Task: estimate the PBEsol result for tetragonal ordered Sc<sub>0.5</sub>In<sub>0.5</sub>N (space group P4/mmm) (-1.5% uniaxial strain along [100]) (remark: without LO-TO splitting).
Answer: highest zone-center phonon 499 cm-1